Simulation summary

At the ωB97X-D3(BJ) level, the gas-phase oxidative addition Pt(CH2CHCH2)2 + NH3 → PtH(CH2CHCH2)2(NH2) shows a molar activation entropy from infinitely separated reactants along the singlet reaction path at 1 bar and 298 K of -129.3 J/(mol K) and a ΔE_ZPE (singlet TS minus separated reactants) of -5.0 kJ mol⁻¹.
At the ωB97X-D3(BJ) level, the gas-phase addition Nb((CH3)3CN)(N(CH3)2)3 + HCl → Nb((CH3)3CNH)(N(CH3)2)3Cl shows a molar activation entropy from infinitely separated reactants along the singlet reaction path at 1 bar and 298 K of -141.4 J/(mol K) and a ΔE_ZPE (singlet TS minus separated reactants) of 0.2 kJ mol⁻¹.
According to ωB97X-D3(BJ), the gas-phase formation of In(SiCl3)Cl2 and HCl from InCl3 and SiHCl3 by silylation has a molar activation entropy from infinitely separated reactants along the singlet reaction path at 1 bar and 298 K of -153.9 J/(mol K) and a ΔE_ZPE (singlet TS minus separated reactants) of -8.8 kJ mol⁻¹.
According to ωB97X-D3(BJ), the gas-phase insertion of Rh(acac) into NH3 to form RhH(acac)(NH2) (acac: acetylacetonate) (remark: a ground state's spin is unsure) has a molar activation entropy from infinitely separated reactants along the singlet reaction path at 1 bar and 298 K of -160.6 J/(mol K) and a ΔE_ZPE (singlet TS minus separated reactants) of -0.9 kJ mol⁻¹.
At the ωB97X-D3(BJ) level, the gas-phase reaction HfCpCl3 + cyclo[OSiH2OSiH2OSiH2] → Hf(OSiH2OSiH2OSiH2(cyclo[CHCHCHCHCH]))Cl3 (second reactant: a molecular model of a siloxane ring of three Si; surface modeled: silica) shows a molar activation entropy from infinitely separated reactants along the singlet reaction path at 1 bar and 298 K of -205.4 J/(mol K) and a ΔE_ZPE (singlet TS minus separated reactants) of 1.4 kJ mol⁻¹.
At the ωB97X-D3(BJ) level, the gas-phase reaction HfCp2Cl2 + HOSiH2OSiH2OH → Hf(OSiH2OSiH2OH)Cp2Cl + HCl (second reactant: a molecular model of a pair of neighbouring silanols; surface modeled: silica) shows a molar activation entropy from infinitely separated reactants along the singlet reaction path at 1 bar and 298 K of -222.3 J/(mol K) and a ΔE_ZPE (singlet TS minus separated reactants) of 4.0 kJ mol⁻¹.
At the ωB97X-D3(BJ) (ωB97X-V for some structures) level, the gas-phase oxygen transfer Ru(PhEt) + N2O → RuO(PhEt) + N2 (PhEt: ethylbenzene) shows a molar activation entropy from infinitely separated reactants along the singlet reaction path at 1 bar and 298 K of -169.9 J/(mol K) and a ΔE_ZPE (singlet TS minus separated reactants) of 3.4 kJ mol⁻¹.
According to ωB97X-D3(BJ), the gas-phase abstraction Pt(CH3)2(cod) + H → Pt(cyclo[CH2CH2CHCHCH2CHCHCH])(CH3)2 + H2 (cod: 1,5-cyclooctadiene) has a doublet TS entropy relative to isolated reactants (T = 298 K, p = 1 bar) of -90.0 J/(mol K) and a ΔZPE‡ (doublet, relative to separated reactants) of -7.1 kJ mol⁻¹.
At the ωB97X-D3(BJ) level, the gas-phase reaction between ZrCl4 and SiCl3 yielding ZrCl3 and SiCl4 by abstraction shows a doublet TS entropy relative to isolated reactants (T = 298 K, p = 1 bar) of -169.9 J/(mol K) and a ΔZPE‡ (doublet, relative to separated reactants) of 2.8 kJ mol⁻¹.
According to ωB97X-D3(BJ), the gas-phase reaction MoOCl4 + SiF(OSiH3)3 → MoOCl3F + SiCl(OSiH3)3 (second reactant: a molecular model of a fluoride; surface modeled: silica) has a molar activation entropy from infinitely separated reactants along the singlet reaction path at 1 bar and 298 K of -203.3 J/(mol K) and a ΔE_ZPE (singlet TS minus separated reactants) of 2.6 kJ mol⁻¹.
According to ωB97X-D3(BJ), the gas-phase reaction AlH(CH3)2 + HI → AlH(CH3)I + CH4 has a molar activation entropy from infinitely separated reactants along the singlet reaction path at 1 bar and 298 K of -144.5 J/(mol K) and a ΔE_ZPE (singlet TS minus separated reactants) of 4.2 kJ mol⁻¹.
According to ωB97X-D3(BJ), the oxidative addition CuCl(g) + HCl(g) → CuHCl2(g) has an entropy of activation along the spin-triplet route from free reactants at 298 K (1 bar standard state) of -102.5 J/(mol K) and a zero-point correction to the triplet barrier height measured from the separated reactants of -6.4 kJ mol⁻¹.
According to ωB97X-D3(BJ), the gas-phase reaction Hf(CH3)2Cp2 + HOSiH2OSiH2OH → Hf(OSiH2OSiH2OH)(CH3)Cp2 + CH4 (path: proton relay through the neighboring OH; second reactant: a molecular model of a pair of neighbouring silanols; surface modeled: silica) has a molar activation entropy from infinitely separated reactants along the singlet reaction path at 1 bar and 298 K of -221.5 J/(mol K) and a ΔE_ZPE (singlet TS minus separated reactants) of 2.1 kJ mol⁻¹.
According to ωB97X-D3(BJ), the gas-phase oxidative addition Ru(C2H5)Cp(CO) + HI → RuH(C2H5)CpI(CO) has a molar activation entropy from infinitely separated reactants along the singlet reaction path at 1 bar and 298 K of -133.3 J/(mol K) and a ΔE_ZPE (singlet TS minus separated reactants) of 4.8 kJ mol⁻¹.
According to ωB97X-D3(BJ), the gas-phase silylation SiCl(CH3)3 + SiH4 → CH3Si(CH3)2SiH3 + HCl has a molar activation entropy from infinitely separated reactants along the singlet reaction path at 1 bar and 298 K of -119.8 J/(mol K) and a ΔE_ZPE (singlet TS minus separated reactants) of 0.5 kJ mol⁻¹.
At the ωB97X-D3(BJ) level, the gas-phase formation of SiH2ClSiCl3 and HCl from SiH2Cl2 and SiHCl3 by silylation shows a molar activation entropy from infinitely separated reactants along the singlet reaction path at 1 bar and 298 K of -160.1 J/(mol K) and a ΔE_ZPE (singlet TS minus separated reactants) of -5.6 kJ mol⁻¹.
At the ωB97X-D3(BJ) level, the gas-phase reaction Hf(CH3)2Cp2 + B(OH)(OSiH3)2 → Hf(OB(OSiH3)2)(CH3)2Cp + CpH (second reactant: a molecular model of boron's hydroxyl; surface modeled: silica) shows a molar activation entropy from infinitely separated reactants along the singlet reaction path at 1 bar and 298 K of -191.4 J/(mol K) and a ΔE_ZPE (singlet TS minus separated reactants) of -14.4 kJ mol⁻¹.
According to ωB97X-D3(BJ), the gas-phase silylation Mo(CH2CHCH2)Cp(CO)2 + SiH4 → Mo(SiH3)Cp(CO)2 + CH3CHCH2 has a molar activation entropy from infinitely separated reactants along the singlet reaction path at 1 bar and 298 K of -131.6 J/(mol K) and a ΔE_ZPE (singlet TS minus separated reactants) of 0.7 kJ mol⁻¹.
At the ωB97X-D3(BJ) level, the gas-phase reaction Ga(C2H5)3 + N2H4 → Ga(NH2NH)(C2H5)2 + C2H6 shows a molar activation entropy from infinitely separated reactants along the singlet reaction path at 1 bar and 298 K of -172.1 J/(mol K) and a ΔE_ZPE (singlet TS minus separated reactants) of -4.0 kJ mol⁻¹.
According to ωB97X-D3(BJ), the gas-phase formation of Hf(SiH3)F3 and HF from HfF4 and SiH4 by silylation has a molar activation entropy from infinitely separated reactants along the singlet reaction path at 1 bar and 298 K of -118.5 J/(mol K) and a ΔE_ZPE (singlet TS minus separated reactants) of -0.3 kJ mol⁻¹.
According to ωB97X-D3(BJ) (ωB97X-V for some structures), the gas-phase oxidative addition Ru(C6H6) + CH3OH → RuH(C6H6)(CH3O) has a molar activation entropy from infinitely separated reactants along the singlet reaction path at 1 bar and 298 K of -170.6 J/(mol K) and a ΔE_ZPE (singlet TS minus separated reactants) of -6.3 kJ mol⁻¹.
According to ωB97X-D3(BJ), the gas-phase reaction HfI4 + SiCl(OSiH3)3 → HfClI3 + SiI(OSiH3)3 (second reactant: a molecular model of a chloride; surface modeled: silica) (remark: another of the model's groups binds in the highest saddle, which may lie too low) has a molar activation entropy from infinitely separated reactants along the singlet reaction path at 1 bar and 298 K of -238.7 J/(mol K) and a ΔE_ZPE (singlet TS minus separated reactants) of 4.4 kJ mol⁻¹.
At the ωB97X-D3(BJ) level, the gas-phase abstraction Ir(EtCp)(cod) + CH3 → Ir(cyclo[CH2CH2CHCHCH2CHCHCH])(EtCp) + CH4 (cod: 1,5-cyclooctadiene) shows a doublet TS entropy relative to isolated reactants (T = 298 K, p = 1 bar) of -134.9 J/(mol K) and a ΔZPE‡ (doublet, relative to separated reactants) of -3.5 kJ mol⁻¹.
At the ωB97X-D3(BJ) level, the gas-phase reaction CH3C(O)OH + Si(OCH3)(OSiH3)3 → CH3OH + Si(OSiH3)3(OC(O)(CH3)) (second reactant: a molecular model of a methoxy group; surface modeled: silica) shows a molar activation entropy from infinitely separated reactants along the singlet reaction path at 1 bar and 298 K of -241.1 J/(mol K) and a ΔE_ZPE (singlet TS minus separated reactants) of 8.2 kJ mol⁻¹.
According to ωB97X-D3(BJ), the gas-phase protolysis Ir(MeCp)(cod) + HI → Ir(cod)I + MeCpH (MeCpH: 1-methylcyclopentadiene, cod: 1,5-cyclooctadiene) has a molar activation entropy from infinitely separated reactants along the singlet reaction path at 1 bar and 298 K of -156.1 J/(mol K) and a ΔE_ZPE (singlet TS minus separated reactants) of 11.5 kJ mol⁻¹.
According to ωB97X-D3(BJ), the gas-phase reaction Ga(CH3)3 + HI → Ga(CH3)2I + CH4 has a molar activation entropy from infinitely separated reactants along the singlet reaction path at 1 bar and 298 K of -144.2 J/(mol K) and a ΔE_ZPE (singlet TS minus separated reactants) of 3.4 kJ mol⁻¹.
At the ωB97X-D3(BJ) level, the ligand redistribution MoF6(g) + Si2H6(g) → MoHF5(g) + SiH3SiH2F(g) shows a molar activation entropy from infinitely separated reactants along the singlet reaction path at 1 bar and 298 K of -150.9 J/(mol K) and a ΔE_ZPE (singlet TS minus separated reactants) of 8.5 kJ mol⁻¹.
According to ωB97X-D3(BJ), the gas-phase oxidative addition of CH3OH to Ir(acac)(CO)2 to give IrH(CH3O)(acac)(CO)2 (acac: acetylacetonate) has a molar activation entropy from infinitely separated reactants along the singlet reaction path at 1 bar and 298 K of -155.6 J/(mol K) and a ΔE_ZPE (singlet TS minus separated reactants) of -8.6 kJ mol⁻¹.
At the ωB97X-D3(BJ) level, the gas-phase silylation Al(CH3)3 + Si2H6 → Al(SiH3)(CH3)2 + SiH3CH3 shows a molar activation entropy from infinitely separated reactants along the singlet reaction path at 1 bar and 298 K of -182.2 J/(mol K) and a ΔE_ZPE (singlet TS minus separated reactants) of 14.3 kJ mol⁻¹.
At the ωB97X-D3(BJ) level, the gas-phase reaction MoOCl3 + HI → MoOCl2I + HCl shows a doublet TS entropy relative to isolated reactants (T = 298 K, p = 1 bar) of -156.3 J/(mol K) and a ΔZPE‡ (doublet, relative to separated reactants) of -0.1 kJ mol⁻¹.
At the ωB97X-D3(BJ) level, the gas-phase ligand exchange Si(CH3)3(N(CH3)2) + Si2H6 → SiH(CH3)3 + CH3N(CH3)SiH2SiH3 shows a molar activation entropy from infinitely separated reactants along the singlet reaction path at 1 bar and 298 K of -192.7 J/(mol K) and a ΔE_ZPE (singlet TS minus separated reactants) of 10.9 kJ mol⁻¹.
At the ωB97X-D3(BJ) level, the gas-phase ligand exchange Ru(C2H5)Cp(CO)2 + BH3 → RuHCp(CO)2 + BH2CH2CH3 shows a molar activation entropy from infinitely separated reactants along the singlet reaction path at 1 bar and 298 K of -150.7 J/(mol K) and a ΔE_ZPE (singlet TS minus separated reactants) of 7.6 kJ mol⁻¹.